Mg2GeSe4 (space group I-42m)
functional: r²SCAN+rVV10
basal-plane hole effective mass: 1.7 m_0
hole effective mass along [001]: 3.0 m_0

V2MnCoIr2Ga2 (space group P-4m2)
functional: DFT-r2SCAN
average QTAIM charge of V: 1.12 e
average QTAIM charge of Mn: 0.35 e
average QTAIM charge of Co: -0.08 e
average QTAIM charge of Ir: -1.62 e
average QTAIM charge of Ga: 0.36 e